First-principles data

With HSE06 on r2SCAN geometries, we obtain for an O atom (bonded to 1 In, 1 Ga and 2 Zn; 3.51 Å from the defect) at interstitial H (charge -1; as a hydroxyl; nearest metals Zn at 2.4 Å, Zn at 2.5 Å, Zn at 2.6 Å, In at 2.8 Å and Zn at 3.1 Å) in non-crystalline In–Ga–Zn oxide with [In]:[Ga]:[Zn] = 1:1:2 (remark: such values missed their lab check; a learned potential made the glass; it may ionize in a larger cell; metals trap two of the electrons, and in HSE06 such forms are almost never as stable as charge +1) a ¹⁷O QCC (C_Q) of 2.82 MHz.
With LDA on r2SCAN+rVV10 geometries, we obtain for a shorted parallel-plate capacitor made of (0001)-oriented WZ AlN and (001)-oriented, silicon-terminated CoSi2 electrodes (film thickness 8 cation planes, fluorite CoSi2 electrodes strained to the film, sharp interfaces, single domain) (remark: not checked against measurements; an electrode reconstructed) a through-thickness electric field in the film (positive along P, negative against it) of 6.0 MV/cm.
With harmonic transition-state theory on optB88-vdW//rev-vdW-DF2, we obtain for the reaction Rh(acac)(CO)2* → Rh(acac)(CO)* + CO* on Rh(111) precovered with 10.2 O per nm² (1.57 nm² cell, acac: acetylacetonate) (remark: the same calculation in rev-vdW-DF2 missed its lab check on clean surfaces' barriers; any barrier to entering the layer is left out; DFT didn't follow the whole path; may be too fast, as any rise to the separated fragments isn't counted) a base-10 logarithm of the reaction probability per incident gas molecule at 300 °C, if not blocked by the layer of 0.0.
Calculations on the band of the symmetric Hf-O stretch of O bonded to C and Hf (one mode per cell) at the reacting site after the step N-H* + Hf(OMe)4 → N-Hf(OMe)3* + MeOH on β-Si3N4(0001) with 6.0 NH2 and 6.0 NH per nm² (1.5 nm² cell) with r2SCAN+rVV10 (remark: not checked against measurements; the product may have lower forms; less sure, as it couples to atoms that were held) yield an infrared intensity I⊥ (per cell, field perpendicular to the surface plane) of 16 km/mol.
Calculations on gaseous WF(OH)⁻ (quartet, anion of: fluoro(hydroxo)tungsten) with ωB97X-D3(BJ) yield a ZPVE of 0.359 eV.
Calculations on the aqueous-phase ligand exchange between [CoF3(H2O)3] and F⁻ yielding [CoF4(H2O)2]⁻ + H2O with ωB97M-V/SMD//B3LYP-D4 with no outer waters (remark: this method missed its lab check; the method's mean absolute error on like measurements is 8.1 log units) yield a log₁₀ K_bind (25 °C) of 12.7 and a standard Gibbs energy of reaction (ΔrG°) at 25 °C of -72.6 kJ/mol.
With scalar-relativistic r2SCAN, we obtain for a two-atom system of uncharged N and Se in free space (spin-polarized (unrestricted), lowest state found) a ⟨S²⟩ at 0.4 Å of 3.75, a ⟨S²⟩ at 0.45 Å of 3.75, a ⟨S²⟩ at 0.5 Å of 3.75, a ⟨S²⟩ at 0.6 Å of 3.75, a ⟨S²⟩ at 0.7 Å of 3.75 and a ⟨S²⟩ at 0.8 Å of 0.76.
With HSE06, we obtain for an O vacancy near the interface of orthorhombic Hf0.5Zr0.5O2(100) on amorphous SiO2 (3.0 Å into the amorphous SiO2 from interface 1, at a site bonded to 2 Si) (remark: one site in one model) a spin-only total magnetic moment of the supercell, charge state 0 of 0.00 μ_B and a d_min(Si–Si) across the vacancy, q = 0 of 2.39 Å.
With rev-vdW-DF2//r2SCAN+rVV10, we obtain for HfCl4 adsorbed on a full inhibitor layer of aniline (bound by aniline + OH* → C6H6N* + H2O; 2.7 per nm²) on amorphous MoO3 with 4.1 OH per nm² (a model of molybdenum's native oxide) (1.46 nm² cell) (remark: not checked against measurements; one patch of a glass that a learned potential made) an E_ads of the molecule (negative = bound) of -1.03 eV.
Calculations on the gas-phase reaction W(CH3)6 → W(CH2)(CH3)4 + CH4 with ωB97M-V//PBE0-D3(BJ) (remark: this method missed its lab check on main-group barriers) yield a ΔH‡ at 298 K for one step of 142.5 kJ/mol.
Calculations on the B_i defect in theta-TaN (P-6m2, No. 187) (lowest-energy structure on the migration pathway) with GGA-PBEsol (remark: a rival form or path lies close; not checked against measurements) yield a minimum principal component of the elastic dipole tensor (positive = expansive) of 15.2 eV, a median of the three elastic dipole tensor eigenvalues (positive when the crystal tends to expand) of 16.6 eV and an elastic dipole tensor, max. principal value (> 0 for expansion) of 35.9 eV.
With ωB97M-V//ωB97X-D3(BJ), we obtain for the gas-phase dissociation Rh(allyl)(CO)⁻ → Rh(CO) + allyl⁻ (remark: not checked against measurements; unsure, as CCSD(T) disagrees) a ΔE of dissociation at 0 K of 3.01 eV.
Calculations on the reaction OH(surface) + HCl(g) → Cl(surface) + H2O(g) on (010) surface of β-Ga2O3, hydroxylated with 5.8 terminal and 5.8 bridging OH groups per nm², following replacement of 8.7 of these groups per nm² with chlorine atoms (1.37 nm² supercell) with HSE06//r2SCAN+rVV10 (remark: not checked against measurements; a rebuilt layer, which a real surface needn't reach) yield a mean reaction energy between zero coverage and this coverage of -0.16 eV and a mean ΔE_rxn from 5.8 nm⁻² up to this coverage of 0.22 eV.
With transition-state theory on HSE06-D3(BJ)//r2SCAN+rVV10, we obtain for the reaction O-H* + MoCl5 → O-MoCl4* + HCl at a full inhibitor layer of bis(dimethylamino)dimethylsilane (bound by SiMe2(NMe2)2 + H* → SiC4H12N* + C2H7N; 1.4 per nm²) on Cu2O(100) with a bridging OH density of 5.6 nm⁻², as a model of the native oxide on Cu (1.43 nm² periodic slab, gas held at 10 Pa) (remark: not checked against measurements; an unconfirmed saddle; its electronic state is in doubt; with estimated vibrations) a log10 of net reaction events per site per second at 250 °C, disregarding competing reactions of 4.0, a log10 of net reaction events per site per second at 400 °C, disregarding competing reactions of 4.1 and a log10 of net reaction events per site per second at 550 °C, disregarding competing reactions of 4.0.
Calculations on Li2ZnSi (P63/mmc) (r2SCAN structure) with LAK yield a ballistic-limit conductance per cross-sectional area, current crossing the (0001) plane of 0.0650 ×10¹⁵ S/m², a ballistic-limit conductance per cross-sectional area, current crossing the (10-10) plane of 0.180 ×10¹⁵ S/m², a ballistic-limit conductance per cross-sectional area, current crossing the (11-20) plane of 0.179 ×10¹⁵ S/m² and a ballistic-limit conductance per cross-sectional area, current crossing the (10-11) plane of 0.168 ×10¹⁵ S/m².
With rev-vdW-DF2, we obtain for the reaction WHCp2* → WCp2* + H* on W(110) (remark: this method missed its lab check) an Ea from the adsorbed reactant of 0.14 eV.
With transition-state theory on r2SCAN+rVV10, we obtain for the reaction Si-CH3 + HCl → Si-Cl + CH4 of one molecule with one Si-CH3 bond in OSG (SiCOH) with two methyl groups per three Si atoms (modeled as Si27C18O45H54) (representative scissile bond of 1.85 Å, attacked Si center bearing 3 O and 1 C, departing C bearing 3 H and 1 Si, angled 108°, 112° and 113° from that bond) (remark: not checked against measurements; the glass is a bond-switching model; no tunnelling or back reaction) a log10 of the pre-exponential factor in s⁻¹ at 25 °C, including the zero-point contribution of 11.8, a log₁₀ k (k in s⁻¹, from the reactant complex, 400 °C) of -2.7, a log10(r/s⁻¹) for the per-bond rate r at 400 °C and an equilibrium gas pressure of 1 bar of -7.1, a log10 of the pre-exponential factor in s⁻¹ at 400 °C, including the zero-point contribution of 12.2, a log₁₀ k (k in s⁻¹, from the reactant complex, 900 °C) of 3.7 and a log10(r/s⁻¹) for the per-bond rate r at 900 °C and an equilibrium gas pressure of 1 bar of -1.6.
Calculations on N_O in low-density a-InGaZnO4 (4.75 g/cm³) (3-fold O site, pre-defect distances 1.86/1.89 Å to Ga and 2.23 Å to In) with DD-PBE0 (remark: a learned potential made the glass; not checked against measurements, and a related check on crystals missed; a single hole may be bound too weakly; one site in one model; includes a lasting rearrangement of the glass) yield an effective electron–electron correlation energy U of -0.45 eV.
With r²SCAN, we obtain for the Pt_Si defect in tantalum silicide TaSi2 (P6222, No. 180) (remark: not checked against measurements) an E_sol(Pt), μ_Pt = E_bulk(Pt), μ_Si = E_bulk(Si) of 0.46 eV.
With HISS, we obtain for interstitial O near the interface of amorphous HfO2 on amorphous InGaZn4O7 (4.3 Å into the amorphous HfO2 from interface 1, bonded to 2 Hf + 1 O at charge +2, bonded to 3 Hf at charge -2) (remark: one site in one model; not converged with the cell's size; the same calculation in HSE06 missed its lab check) an E(+2/+1) − EV, with EV of amorphous InGaZn4O7 of 1.19 eV and an E(+1/0) − EV, with EV of amorphous InGaZn4O7 of 1.65 eV.
With LAK + Landauer transport, we obtain for Cu solutes at the symmetric Σ3 (111)[1-10] tilt boundary in bcc Mo (substitutional (Mo replaced), solute loading 2.91 atoms per nm²) (remark: the same calculation in r2SCAN missed its lab check on pure metals' clean boundaries; may not be converged) a solute contribution to the specific grain boundary resistance of 0.042 fΩ m², an area-specific resistance of 0.849 fΩ m², a mean electron reflectivity of 49.7 % and a G/A (Landauer) of 0.5853 ×10¹⁵ S/m².
With r2SCAN+rVV10//PBE0-D3(BJ), we obtain for the gas-phase reaction Al(C2H5)2Br → AlH(C2H5)Br + C2H4 (remark: the same calculation in ωB97M-V missed its lab check on main-group barriers; the saddle lies below the separated products) a ΔH‡ at 298 K for one step of 119.4 kJ/mol.
With DD-r2SCAN, we obtain for Vac_Ge-O_i in diamond-cubic Ge (lowest-energy structure taken separately for each charge) a V_rel (q = 0) of -13.0 Å^3, a (dE_f/dε_∥)_min over orientations, (001) biaxial strain, tension positive, q = 0 of -7 meV/%, an upper bound over defect orientations of the formation energy change per unit tensile biaxial strain in the (001) plane, defect charge 0 of 248 meV/%, a minimum ∂E_form/∂ε over orientations, uniaxial tension along [110] with lateral relaxation, charge state 0 of -3 meV/% and a strain derivative of the defect formation energy for uniaxial stress along [110] (tensile strain positive), charge state 0, maximum over defect orientations of 124 meV/%.
Calculations on a two-atom system of uncharged K and Pt in free space (lowest-energy electronic solution found, interaction potential in units of the bare nucleus–nucleus Coulomb energy) with scalar-relativistic r2SCAN (remark: not checked against measurements) yield a screening function at r = 0.3 Å of 0.120, a screening function at r = 0.35 Å of 0.0937, a screening function at r = 0.4 Å of 0.0739, a screening function at r = 0.45 Å of 0.0587, a screening function at r = 0.5 Å of 0.0472 and a screening function at r = 0.6 Å of 0.0316.